First-principles data

GeSb2Se2Te2 (space group I-4m2)
functional: SevenNet-l3i5 (machine-learned potential)
volume per atom: 28.7 Å^3/atom